DFT results

With r2SCAN+rVV10, we obtain for a surface Si atom (bonded to 3 N, and to O of the adsorbate; 0.6 Å below the adsorbate-free surface's top heavy atom) beside adsorbed atomic O on bare (0001) β-Si3N4 (at a coverage of 0.67/nm²) (remark: the surface is metastable, as it has a lower form; a bond of the surface opens) a shortest Si–N bond length of 1.75 Å, a longest Si–N bond length of 1.88 Å and a surface–adsorbate Si–O bond length of 1.65 Å.